DFT results

When (cyclopentadienyl)tris(dimethylamido)zirconium adsorbed on a full inhibitor layer of aniline (bound by aniline + OH* → C6H6N* + H2O; 4.2 per nm²) on OH-terminated amorphous HfO2 (6.7 OH nm⁻²) (lateral cell area: 1.19 nm²) is calculated with transition-state theory on rev-vdW-DF2//r²SCAN+rVV10 (remark: not checked against measurements; one patch of a glass that a learned potential made; with estimated vibrations), the log10 of the molecular desorption rate constant in s⁻¹ at 150 °C is 12.5. We ran RPBE//r²SCAN+rVV10 on an inhibitor layer of CF3C2H4SH (bound by CF3C2H4SH → C3H4SF3* + ½ H2) on clean (100) surface of TiN (lateral cell area: 1.78 nm²) (remark: r2SCAN+rVV10 missed its lab check on layers' densities and losses) and found that its stepwise reaction energy per added molecule for a coverage increase from 0 to 0.6 molecules/nm² is -0.34 eV. We ran rev-vdW-DF2//r²SCAN+rVV10 on the reaction OH* + Si(OH)(OtBu)3 → C12H27O4Si* + H2O (Si(OH)(OtBu)3 = tris(tert-butoxy)(hydroxy)silane) at a full inhibitor layer of (dimethylamino)trimethylsilane (bound by SiMe3(NMe2) + H* → SiC3H9* + C2H7N; 0.7 per nm²) on methylated amorphous SiO2 (a model of SiOCH), with 2.8 Si-CH3 and 1.4 OH per nm² (1.45 nm² cell) (remark: not checked against measurements; one patch of a glass that a learned potential made; the slab may have a lower form) and found that its ΔE‡ relative to the separated reactants is 0.93 eV, its activation energy from the adsorbed state is 1.80 eV, its change in transition-state energy due to the inhibitor (inhibited − uninhibited, most favorable site on each) is 0.45 eV, its ΔE_rxn (separated reactants → adsorbed products) is 0.65 eV and its reaction energy including product desorption, relative to the separated reactants is 0.37 eV. We ran transition-state theory on r²SCAN+rVV10 on the reaction HfCl4 → HfCl3* + Cl* at a full inhibitor layer of aniline (bound by aniline → C6H6N* + ½ H2; 4.0 per nm²) on Ru(0001), with a quarter layer of O in hcp hollows (2×2) (1.76 nm² cell, gas at 10 Pa) (remark: not checked against measurements; an inhibitor lifts off the surface, over an unknown barrier; from a constrained structure, not a true saddle; includes a rearrangement of the surface; the inhibitors move aside, over an unknown barrier; the top may be a constrained point on the way into the layer; with estimated vibrations) and found that its Arrhenius activation energy for reaction from the adsorbed state (250 °C) is 0.81 eV, its log10 of the attempt frequency for reaction from the adsorbed state in s⁻¹ at 250 °C is 12.7, its log10(k/s⁻¹) from the adsorbed state at 250 °C is 4.9 and its log10(r_fwd / s⁻¹) per site at 250 °C, reverse reaction neglected is -4.4. When the reaction Mo(PhEt)2 → C16H19Mo* + H* (by C-H scission; Mo(PhEt)2 = bis(ethylbenzene)molybdenum) at a full inhibitor layer of butanethiol (bound by BuSH → C4H9S* + ½ H2; 6.1 per nm²), less one molecule per cell, on bare W(110) (1.48 nm² cell) is calculated with r²SCAN+rVV10 (remark: an unconfirmed saddle; the reference layer relaxed to a lower form), the Bader charge of the reacting W atom at the transition state is 0.27 e, the Bader charge of the reacting C atom at the transition state is -0.21 e and the Bader charge of the reacting H atom at the transition state is -0.20 e. When the reaction C4H9S* → C4H8S + H* at a full inhibitor layer of diethyl sulfide (bound by Et2S → C4H9S* + ½ H2; 2.7 per nm²) on bare Cu(111) (1.48 nm² cell) is calculated with transition-state theory on r²SCAN+rVV10 (remark: this method missed its lab check on layers' densities and losses), the forward activation energy from the Arrhenius equation at 250 °C is 1.04 eV, the log10 of the forward pre-exponential factor (in s⁻¹) at 250 °C is 13.3, the log10 of the first-order rate constant of the forward reaction in s⁻¹ at 250 °C is 3.3, the log10 of the reverse rate constant in s⁻¹ at 250 °C is 6.6, the Arrhenius-form activation energy for release of the gaseous product from the surface at 250 °C is 0.82 eV and the log10 of the product desorption prefactor in s⁻¹ (250 °C) is 17.0. We ran r²SCAN+rVV10 on the reaction O-[C6H12BO2]* + MoO2Cl2 → O-MoOCl2(O[C6H12BO2])* at a full inhibitor layer of pinacolborane (bound by HBpin + H* → BC6H12O2* + H2; 2.7 per nm²), less one molecule per cell, on OH-terminated amorphous Al2O3 (7.2 OH nm⁻²) (lateral cell area: 1.11 nm²) (remark: not checked against measurements; one patch of a glass that a learned potential made; the slab has a lower form) and found that its ΔE‡ relative to the separated reactants is 0.54 eV, its activation energy from the adsorbed state is 2.02 eV and its ΔE_rxn (separated reactants → adsorbed products) is -0.43 eV. We ran transition-state theory on rev-vdW-DF2//r²SCAN+rVV10 on the reaction Ru(chd)(CO)3 → RuC9H8O3* (in which its C bonds to the surface's N; Ru(chd)(CO)3 = tricarbonyl(1,3-cyclohexadiene)ruthenium) on uncovered cubic TaN(100) in a distorted form (1.54 nm² periodic slab, gas held at 10 Pa) (remark: this method missed its lab check on sticking probabilities; a structure isn't fully relaxed; its electronic state is in doubt; the ideal slab's distortion is peculiar to this cell; with estimated vibrations) and found that its log10(k/s⁻¹) from the adsorbed state at 250 °C is 1.5.